Experiment gives NaAlO2 (Pna21) a formation enthalpy of -273 kcal/mol (298 K).
Task: estimate the r2SCANh result for orthorhombic NaAlO₂ (sodium aluminate) (Pna2₁).
Answer: formation energy -2.83 eV per atom

Task: estimate the r²SCAN result for Sr3Ru2O7F2 (P2/c).
Answer: formation energy -2.43 eV per atom

Q: What does r²SCAN give for tetragonal TiTaTc intermetallic (P4mm)?
A: The formation energy is -0.38 eV per atom.

Q: What does r2SCAN+U give for CsAg2FeF6 (F-43m)?
A: The formation energy is -2.11 eV per atom.